At the r2SCAN+SOC level, hole transport in rhombohedral bismuth triselenide in R-3m, No. 166 (remark: The undoped crystal's own electrons and holes change the coefficient by 10 μV/K or more up to 10¹⁸ per cm³ at 300 K, up to 10¹⁹ at 600 K and up to 10²⁰ at 900 K, and the second set's often at heavier doping and lower temperature too. Those values, of which some even have their sign reversed, hang on the gap, and on giving electrons and holes the same relaxation time. r2SCAN usually makes a gap too narrow. HSE06 gives these bands a gap of 0.09 eV) shows a 900 K Seebeck coefficient when doped to 1e+18 carriers per cubic centimeter of -11 μV/K and a 900 K Seebeck coefficient when doped to 1e+19 carriers per cubic centimeter of 42 μV/K.
According to r2SCAN meta-GGA, the 197Au Mössbauer spectrum of Ca4PdAu in P4/mmm has an electric quadrupole splitting at the gold nucleus of -0.36 mm/s, a main component Vzz of the EFG tensor at Au of -3.37 ×10²¹ V/m² and a gold electric field gradient (EFG) asymmetry parameter of 0.00.
According to HSE06+SOC, holes in Yb3PbO in Pm-3m has a 900 K Seebeck coefficient when doped to 1e+18 carriers per cubic centimeter of -28 μV/K, a 900 K Seebeck coefficient when doped to 1e+19 carriers per cubic centimeter of -9 μV/K, a 900 K Seebeck coefficient when doped to 1e+20 carriers per cubic centimeter of 104 μV/K and a 900 K Seebeck coefficient when doped to 1e+21 carriers per cubic centimeter of 46 μV/K.
At the r2SCAN+rVV10 level, Bi2Te2Se on MgPSe3 shows an interfacial dipole shift of 0.056 eV.
According to r2SCAN+rVV10, monoclinic La₄IrPS₂ in P2/m, No. 10 has a main component Vzz of the EFG tensor at Ir of 29.3 ×10²¹ V/m², an iridium electric field gradient (EFG) asymmetry parameter of 0.20, an unsigned quadrupole coupling constant (QCC) of Ir of 579 MHz and a highest-frequency Ir NQR line of 291 MHz.
At the r2SCAN meta-GGA level, tetragonal NiPt₄Au in P4/mmm, No. 123 shows a main component Vzz of the EFG tensor at Au of -1.44 ×10²¹ V/m² and a gold electric field gradient (EFG) asymmetry parameter of 0.00.
According to r2SCAN+SOC, orthorhombic V₆Mo₅Fe in Immm, No. 71 has a MAE/V of 0.078 MJ/m³ and an anisotropy energy E_ani of 0.082 meV per magnetic atom.
According to AM05, bcc elemental rubidium has a bulk modulus K of 3 GPa. Experimentally, it has a bulk modulus of 2.5 GPa (bcc).
At the HSE06+SOC level, hole transport in hexagonal gallium monosulfide in P-6m2, No. 187 shows a 600 K Seebeck coefficient when doped to 1e+21 carriers per cubic centimeter of 56 μV/K.
According to HSE06 hybrid DFT, a-Ge₈Si₆Sb₂₁Se₆₅ (remark: a learned potential made the glass) has a calculated band gap excluding tail states of 2.322 eV.
At the r2SCAN+SOC level, hexagonal V₄SnGeN₂ in P-6m2, No. 187 shows a MAE/V of 0.16 MJ/m³ and an anisotropy energy E_ani of 0.026 meV per magnetic atom.
At the r2SCAN meta-GGA level, CsCr4VSe8 in P-1 shows a cohesion energy of 3.80 eV atom⁻¹ and a volumetric mass density of 5.40 g/cm^3.